Calculated properties

| crystal | space group | measured | functional | result |
|---|---|---|---|---|
| CuVOF5 | P4 | - | r2SCAN+U+rVV10 | ρ 3.57 g/cc; energy relative to competing phases 6 meV atom⁻¹ |
| Bi2MnGaO6 | Pc | - | r2SCAN+U+rVV10 | ρ 8.23 g/cc; energy relative to competing phases 41 meV atom⁻¹ |
| FeGe2AsO8 | Cmmm | - | r2SCAN+U | ρ 5.85 g/cc; energy relative to competing phases 39 meV atom⁻¹ |
| BaPt3Al2 | P6/mmm | - | PBE | ρ 11.09 g/cc; energy relative to competing phases -1 meV atom⁻¹; E_coh 5.18 eV per atom; D(E_F) 0.38 per eV per atom |
| infinite-layer SrCuO2 | - | SrCuO2 (Cmcm): density = 5.32 g/cm³ (single crystal, X-ray density) | r²SCAN | ρ 5.78 g/cc; energy relative to competing phases 9 meV atom⁻¹; E_coh 4.77 eV per atom |
| Y2C6Sb | P-3m1 | - | r2SCAN+rVV10 | ρ 4.85 g/cc; energy relative to competing phases 81 meV atom⁻¹; E_coh 6.79 eV per atom; D(E_F) 0.20 per eV per atom |
| Ba3Ni4Sb6 | C2/m | - | r2SCAN+rVV10 | ρ 6.77 g/cc; energy relative to competing phases 42 meV atom⁻¹; E_coh 3.97 eV per atom; D(E_F) 0.48 per eV per atom |
| Rb2Bi2SnS6 | P-3 | - | r²SCAN | ρ 4.61 g/cc; E_coh 3.24 eV per atom |
| Li3BSe3 | P63/m | - | PBE | ρ 2.54 g/cc; energy relative to competing phases 3 meV atom⁻¹; E_coh 3.56 eV per atom |
| KAlSeS | Cc | - | PBE | ρ 2.64 g/cc; energy relative to competing phases 14 meV atom⁻¹; E_coh 3.69 eV per atom |
| NaPS3 | C2221 | - | r²SCAN | ρ 2.08 g/cc; energy relative to competing phases 10 meV atom⁻¹; E_coh 3.35 eV per atom |
| LiFeScS3 | Cmc21 | - | r2SCAN+rVV10 | ρ 2.95 g/cc; energy relative to competing phases 103 meV atom⁻¹; E_coh 4.77 eV per atom |
| MnRhPdSn | F-43m | - | r²SCAN | ρ 10.07 g/cc; energy relative to competing phases 46 meV atom⁻¹; E_coh 4.52 eV per atom; D(E_F) 0.59 per eV per atom |
| Ra2NiRhO6 | Fm-3m | - | r2SCAN+U | ρ 8.72 g/cc; energy relative to competing phases 66 meV atom⁻¹ |
| MgIn2Se4 | R-3m | - | r2SCAN+rVV10 | ρ 4.98 g/cc; energy relative to competing phases -13 meV atom⁻¹; E_coh 3.46 eV per atom |
| CsBiTe4 | P4/nbm | - | r2SCAN+rVV10 | ρ 6.13 g/cc; energy relative to competing phases 62 meV atom⁻¹; E_coh 2.65 eV per atom |